DFT results

Q: What does HSE give for Ni2MnSr3O9 (P-3m1) (remark: doubtful: it includes the strain energy of another functional's geometry)?
A: The ΔH_mix relative to SrNiO3 (Pm-3m) and SrMnO3 (Pm-3m) is 13.78 meV/atom.